The (010) face of double perovskite MgLa2ZrO6 (5.8 Å slab) was studied in r²SCAN+D3(BJ), where its surface energy equals 1.43 J/m2. Within r2SCAN, the (100) face of intermetallic ScPd5Ag2 [I4/mmm] (4.0 Å slab) is found to have a surface energy of 1.54 J/m2.